DFT results

We ran DD-PBE0 on HSE06 geometries on germanium substituting for aluminum (GeAl) in wurtzite aluminium nitride (space group #186) (charge 0, spin 1/2, about Cs symmetry, nucleus: Al with 4 N at 1.86 to 1.90 Å, 3.17 Å from the atom with the most spin, mean of 2 alike) (remark: this charge is never the stable one) and found that its ²⁷Al quadrupolar coupling constant is 2.05 MHz and its Voronoi atomic spin population ρ is 0.009 electrons.

When the gas-phase dissociation MoCl2(PMe3)⁻ → MoCl(PMe3) + Cl⁻ is calculated with ωB97M-V//ωB97X-D3(BJ) (remark: not checked against measurements; a ground state's spin is unsure), the dissociation energy at 0 K is 1.41 eV.

We ran ωB97X-D3(BJ) on the reactant complex of the gas-phase reaction Al(CH3)3 + HOSiH2OSiH2OH → Al(OSiH2OSiH2OH)(CH3)2 + CH4 (singlet; path: proton relay through the neighboring OH; second reactant: a molecular model of a pair of neighbouring silanols; surface modeled: silica) and found that its length of the Al–C bond that is cleaved in the reaction is 1.99 Å, its Al-C Mayer bond order (bond broken by the reaction) is 0.99, its length of the H–O bond that is cleaved in the reaction is 0.97 Å, its r(Al–O) for the bond made in the reaction is 2.02 Å, its Mayer bond index of the Al-O bond that the reaction creates is 0.42 and its r(H–C) for the bond made in the reaction is 2.29 Å.

We ran harmonic transition-state theory on RPBE//rev-vdW-DF2 on the reaction Ti(CH3CH(CH3)O)3(NH2)* → Ti(CH3CH(CH3)O)3* + NH2* on N/Ti-terminated TiN(100) and found that its decadic logarithm of the forward rate coefficient in s⁻¹ at 200 °C is -0.2, its decadic logarithm of the forward rate coefficient in s⁻¹ at 300 °C is 2.3, its decadic logarithm of the forward rate coefficient in s⁻¹ at 400 °C is 4.1 and its log10 of the reverse rate constant in s⁻¹ at 300 °C, per site at unit coverages is 5.9.